Calculated properties

crystal & space group & measured & theory & computed band gap [eV] \\
\hline
BiPbO$_2$I & P4/mmm, no. 123 & BiPbO2I (I4/mmm): optical gap = 1.92 eV (powder, diffuse reflectance) & HSE & 1.9 \\